crystalline MoNbC2 on amorphous ZrO2 with 4.5 O/nm² between them was studied in r2SCAN (remark: a learned potential made the glass), where its metal work function after separation from the dielectric equals 5.281 eV.

Within r2SCAN, a-ZrO$_{2}$ covered by ReSi$_{3}$ (remark: a learned potential made the glass) is found to have a metal work function after separation from the dielectric of 4.727 eV and an unrelaxed W$_{ad}$ of 2.072 J/m2.